Calculated properties

Compound  Case  Theory  Remark  Result
vacuum-separated HfO2 (110) slab containing 6 cation planes and constructed from the tetragonal structure (space group P42/nmc)  indices defined for lattice constants 3.6, 3.6, 5.2 Å, nothing adsorbed, not allowed to lower its symmetry  one-shot HSE06 on r2SCAN+rVV10 orbitals and geometries  this method missed its lab check; keeps its phase only while its symmetry is held; the k-mesh can miss a band edge  bulk-referenced ionization potential (average of the two surfaces) 9.01 eV
freestanding Hf0.5Zr0.5O2 membrane with (111) faces and 5 cation layers, derived from the monoclinic P21/c polymorph  Hf and Zr alternating plane by plane, 4 surface O swapped for 2 F apiece on each side of a cell of area 49 Å²  r2SCAN+rVV10  not checked against measurements; the k-mesh can miss a band edge  ionisation energy I measured to the upper of the slab's two vacuum levels 9.90 eV; ionization energy (IE) on the side with the lower vacuum energy 9.70 eV; electron affinity referenced to the higher of the slab's two vacuum levels 5.51 eV; depth of the conduction band minimum below the lower of the two surface vacuum levels 5.31 eV; theoretical bandgap energy (counting any surface states) 4.39 eV
freestanding ZrO2 membrane with (010) faces and 6 cation layers, derived from the monoclinic P21/c polymorph  p(1×2) cell, clean slab  r2SCAN+rVV10  not checked against measurements; the k-mesh can miss a band edge  ionization energy averaged over both surfaces 8.17 eV; depth of the conduction band minimum below the vacuum level, averaged over both faces 4.16 eV; theoretical bandgap energy (counting any surface states) 4.01 eV